Q: What does PBEsol give for Hf2Zr2VMoNi2 (I4mm)?
A: The E_f is -0.19 eV/atom.

Q: What does LDA give for LiAu (No. 51)?
A: The average DOS within approximately ±0.4 eV of the Fermi level is 0.241 states/eV per atom.

Q: What does r²SCAN give for Pt3Ge2 (No. 164)?
A: The E_f is -0.33 eV/atom.

Task: estimate the PET-OMat-S (machine-learned potential) result for RhAl2 (No. 12).
Answer: E_f -0.62 eV/atom

Task: estimate the MACE-MPA-0 (machine-learned potential) result for ZnCd3Se3Te (No. 8) (-0.75% uniaxial strain along [100]).
Answer: V/N 30.0 Å^3/atom

Q: What does PET-OMAD-S (machine-learned potential) give for Zn3HgS3Se (No. 156)?
A: The VRH shear modulus G is 26.07 GPa, the isotropic Young's modulus in the Voigt–Reuss–Hill (VRH) scheme is 69.21 GPa, the elastic constant C11 is 100.2 GPa, the elastic constant C12 is 51.05 GPa, the elastic constant C13 is 43.86 GPa and the elastic constant C33 is 126.2 GPa.

Q: What does r²SCAN+D4 give for AlK3P2 (No. 72) (remark: without LO-TO splitting)?
A: The ω_max(Γ) is 374 cm^-1.

Task: estimate the PBEsol result for MgSc2Ta (Cmmm) (remark: without LO-TO splitting).
Answer: ω_max(Γ) 219 cm^-1

Q: What does r²SCAN give for Ba4AsBiO (I4mm) (remark: without LO-TO splitting)?
A: The ω_max(Γ) is 270 cm^-1.

Task: estimate the PBEsol result for Al6P5As (No. 21) (+2.4% uniaxial strain along [010], other dimensions held).
Answer: E_strain 4.525 meV atom⁻¹ and uniaxial tensile stress (negative in compression) 2.934 GPa

Q: What does r²SCAN give for PtScMg (No. 107) (on the lattice of MgScNi)?
A: The lowest zone-center optical phonon frequency (negative if imaginary) is 174.1 cm^-1.

Q: What does PBEsol give for GaAl4Sb5 (I-4) (remark: without LO-TO splitting)?
A: The ω_max(Γ) is 310 cm^-1.

Task: estimate the r²SCAN+SOC result for HfZr2BC (C2/c).
Answer: average DOS within approximately ±0.4 eV of the Fermi level 0.448 states/eV per atom and energy of mixing ΔE_mix (reference states: HfZr2C2 and HfZr2B2, both in space group Immm) -4.933 meV atom⁻¹

Q: What does PBEsol give for Al2NP (No. 115) (-1.6% uniaxial strain along [100])?
A: The polarization-averaged intraband plasma energy is 1.962 eV, the directionally averaged resistivity–mean free path product is 61.40 10⁻¹⁶ Ω m², the E_strain is 1.424 meV atom⁻¹ and the uniaxial tensile stress (negative in compression) is -1.926 GPa.

Q: What does LAK give for Ta2As (No. 189)?
A: The E_f is -0.28 eV/atom.

Task: estimate the PBEsol result for Al5P3As2 (No. 5) (on the lattice of Ga5P3As2).
Answer: ε(0) 10.8

Q: What does HSE06 give for AgBa2As (No. 166)?
A: The V/N is 41.2 Å^3/atom.

Q: What does PBEsol give for Rh4As4SO3 (No. 8) (remark: without LO-TO splitting)?
A: The ω_max(Γ) is 561 cm^-1.

Task: estimate the GW (G₀W₀@r²SCAN) result for BeCd4Te5 (No. 44).
Answer: computed bandgap energy 1.97 eV

Task: estimate the AM05 result for ZnSr2O2I2 (No. 12).
Answer: V/N 24.1 Å^3/atom

Q: What does HSE06 give for SnCdPAs (No. 24)?
A: The computed minimum vertical band gap is 0.733 eV and the orientationally averaged effective hole mass (harmonic average) is 0.126 m_0.

Task: estimate the EAM (force field) result for AlCuMo2 (No. 123) (on the lattice of Ti2CuAl) (remark: doubtful: it relaxed to a cell whose proportions differ from the given one's by over 8%).
Answer: lowest zone-center optical phonon frequency (negative if imaginary) 127.2 cm^-1

Task: estimate the TM result for Al2PAs (No. 160).
Answer: electron band mass 0.32 m_0

Task: estimate the LDA+SOC result for Cs2MgPbS4 (I-42m).
Answer: orientationally averaged effective hole mass (harmonic average) 0.604 m_0

Task: estimate the LDA result for AsCu3 (Pm-3m) (at 3 GPa) (remark: doubtful).
Answer: average Fermi velocity 9.694 10⁵ m/s

Q: What does PBEsol give for TlK2Cl3 (No. 71) (+1% biaxial strain in the (100) plane)?
A: The lowest zone-center optical phonon frequency (negative if imaginary) is 46.04 cm^-1.

Q: What does r²SCAN give for Nb2MnO6 (No. 12)?
A: The net magnetic moment μ is 0.56 μB per atom.

Q: What does HSE06 give for Pb4Se2STe (Cmmm)?
A: The mean interatomic distance between sulfur and its 6 nearest neighbouring atoms is 3.001 Å.

Q: What does WC give for Bi4AlIn3 (No. 215) (remark: doubtful: it includes the strain energy of another functional's geometry)?
A: The E_f is 0.06 eV/atom.

Q: What does r²SCAN give for rutile GeO2 (No. 136) (+4.5% shear strain between [001] and [110])?
A: The lowest zone-center optical phonon frequency (negative if imaginary) is 165.3 cm^-1.

Task: estimate the WC result for La2MgN2 (No. 69).
Answer: V/N 19.2 Å^3/atom

Q: What does rMS-RPBEl give for NaKTeBr2Cl4 (No. 5)?
A: The V/N is 38.0 Å^3/atom.